Calculated properties

r2SCAN+rVV10 gives the reaction [C6H6N]* + MoO2Cl2 → Cl* + [C6H6N]MoO2Cl at a full inhibitor layer of aniline (bound by aniline + OH* → C6H6N* + H2O; 4.5 per nm²) on amorphous Al$_{2}$O$_{3}$ surface bearing 7.2 OH groups per nm² (surface cell area 1.11 nm²) (remark: not checked against measurements; one patch of a glass that a learned potential made; the slab has a lower form) a ΔE$_{r}$ for non-interacting reactants going to non-interacting products of 0.13 eV. optB88-vdW//rev-vdW-DF2 predicts that decomposition of adsorbed SiF$_{3}$CH$_{3}$ to adsorbed CH$_{3}$ and adsorbed SiF$_{3}$ on the Mo(110) surface (remark: not checked against measurements) has a reaction energy with each species adsorbed separately of -0.95 eV. optB88-vdW//rev-vdW-DF2 gives the reaction CHCHCHC* → CCHCHC* + H* on W(110) (remark: not checked against measurements) a reaction energy with each species adsorbed separately of -0.36 eV. RPBE//rev-vdW-DF2 predicts that the surface reaction CH$_{3}$CH$_{2}$CHC_ads → CH$_{3}$CHCHC_ads + H_ads on single-crystal Co(0001) (remark: not checked against measurements) has a reaction energy with each species adsorbed separately of 0.36 eV. RPBE//r2SCAN+rVV10 predicts that the reaction H* + H* → H2(g) (recombinative desorption) at neighbouring atoms of two dimers in one row (Ge-H and Ge-H) on H-covered Ge0.875Sn0.125(001)-2×1, strained to the lattice of Ge (−1.9%) (2.56 nm² cell) (remark: not checked against measurements; one random arrangement of the alloy) has a reaction energy including product desorption of 0.87 eV, an E$_{rxn}$, adsorbed final state, no desorption of 0.91 eV and an E$_{des}$ of the gaseous product of -0.03 eV. rev-vdW-DF2//r2SCAN+rVV10 gives the reaction H* + H* → H2(g) (recombinative desorption) at the two atoms of one dimer (Si-H and Si-H) on otherwise clean (2×1)-Si(001) with a lone Sn atom right below the active site (2.36 nm² supercell) (remark: not checked against measurements) a reaction energy including product desorption of 1.78 eV, an E$_{rxn}$, adsorbed final state, no desorption of 1.72 eV and an E$_{des}$ of the gaseous product of 0.06 eV. rev-vdW-DF2 predicts that the dissociation of Si(CH$_{3}$)$_{3}$(OC(CF$_{3}$)(CHC(CF$_{3}$)(O)))* into Si(CH$_{3}$)$_{2}$(OC(CF$_{3}$)(CHC(CF$_{3}$)(O)))* and CH$_{3}$* on Ru(0001) (remark: not checked against measurements) has a reaction energy with each species adsorbed separately of -0.63 eV. r2SCAN+rVV10//rev-vdW-DF2 gives SiHN(CH$_{3}$)$_{2}$* dissociation to N(CH$_{3}$)$_{2}$* + SiH* on Si-terminated WSi$_{2}$(112) (tetragonal phase) (remark: not checked against measurements; the surface itself rearranges) a reaction energy with each species adsorbed separately of -0.01 eV. HSE06-D3(BJ)//r2SCAN+rVV10 with a ωB97M-V cluster correction predicts that the etch step (*O)3Si(OH) + HF(g) → (*O)3SiF + H2O(g) (HF replacing OH) on amorphous SiO2 with 1.4 free OH per nm² (at the Si that starts bonded to O at 1.62, O at 1.64, O at 1.64 and O at 1.66 Å, whose 1.62 Å bond breaks, 1.45 nm² cell) (remark: not checked against measurements; one patch of a glass that a learned potential made; one site of one small amorphous model; other bonds change too; the surface is metastable, as it has a lower form) has a ΣE(isolated products) − ΣE(isolated reactants) of -0.39 eV, an adsorbed product complex energy with respect to the isolated reactants of -0.72 eV and a desorption energy of the gas-phase product of 0.33 eV. RPBE//r2SCAN+rVV10 gives the reaction C4H10O3P* → C4H10O2P* + O* at a full inhibitor layer of butylphosphonic acid (bound by BuPO3H2 → PC4H10O3* + H*; 3.8 per nm²) on pristine C54-TiSi$_{2}$(001) (surface cell area 1.57 nm²) (remark: r2SCAN+rVV10 missed its lab check on layers' densities and losses; the products may lie far above their lowest places; the slab has a lower form) an energy of reaction to the adsorbed products of 0.30 eV. optB88-vdW//rev-vdW-DF2 predicts that the reaction Si$_{3}$H$_{8}$* + Br* → SiH$_{3}$SiH$_{2}$SiH$_{2}$* + HBr* on Si-terminated tetragonal MoSi$_{2}$(112) (remark: not checked against measurements) has a reaction energy with each species adsorbed separately of 0.68 eV. optB88-vdW//rev-vdW-DF2 gives breakdown of Ni(CO)$_{2}$ already adsorbed on Al/Ni-terminated NiAl(110) into Ni(CO)* and CO* (remark: this method puts whole depositions too far uphill) a reaction energy with each species adsorbed separately of 0.38 eV. r2SCAN+rVV10//rev-vdW-DF2 predicts that the reaction cyclo[CH2CH2CHCHCH]* → CpH* + H* on Mo/N-terminated β-Mo2N(001) (remark: not checked against measurements) has a reaction energy with each species adsorbed separately of -0.32 eV. HSE06-D3(BJ)//r2SCAN+rVV10 with a ωB97M-V cluster correction predicts that the etch step (*N)2SiF2 + HF(g) → (*N)SiF3 + *NH (HF breaking the Si-N back bond; once the site has reacted with 1 HF; the site also has a dative bond to *NH2) on β-Si$_{3}$N$_{4}$(0001) (F: 6.0 nm⁻², NH: 6.0 nm⁻²) (cell area 1.50 nm²) (remark: not checked against measurements; other bonds change too) has a reaction energy ΔE$_{r}$ (product relative to isolated reactants) of -1.57 eV. RPBE//rev-vdW-DF2 gives the reaction HCN* → CH* + N* on Si-terminated HfSi(210) (axes b < c < a) (remark: not checked against measurements) a reaction energy with each species adsorbed separately of -0.84 eV. optB88-vdW//r2SCAN+rVV10 predicts that the reaction OH* + Hacac → acac* + H2O (Hacac = acetylacetone (enol)) on amorphous HfO$_{2}$ surface bearing 6.7 OH groups per nm² (surface cell area 1.19 nm²) (remark: not checked against measurements; one patch of a glass that a learned potential made) has a ΔE$_{rxn}$ (separated reactants → adsorbed products) of -1.27 eV, a ΔE$_{r}$ for non-interacting reactants going to non-interacting products of -0.56 eV and a product desorption energy of 0.71 eV.